DFT results

RbGaGe2S6 (P1) / HSE06 / computed bandgap 3.7 eV
SrCu2SiS4 (I-42m) / HSE06 / computed bandgap 2.4 eV; vs observed: SrCu2SiS4 (trigonal): band gap 3.4 eV
BeSbTl (P-6m2) / r2SCAN / computed bandgap 0.0 eV
AsNiSc (R3m) / r2SCAN / computed bandgap 0.0 eV
LaTh2Zn9 (R-3m) / r2SCAN / computed bandgap 0.0 eV
AsCrO6V (C2) / r2SCAN / computed bandgap 0.5 eV
AgI6Nb (P-31c) / HSE06 / computed bandgap 1.0 eV
AlHTe (Pmn21) / HSE06 / computed bandgap 3.3 eV
Li2O7Pd2Pt (C2/m) / DD-r²SCANH with spin-orbit coupling / computed bandgap 2.5 eV
Al2Fe9Ti7 (R-3m) / r2SCAN / computed bandgap 0.0 eV
BiCl3Cs4Zn (P3m1) / HSE06 / computed bandgap 0.0 eV
Cs3F7Ge (Pm-3m) / HSE06 / computed bandgap 7.5 eV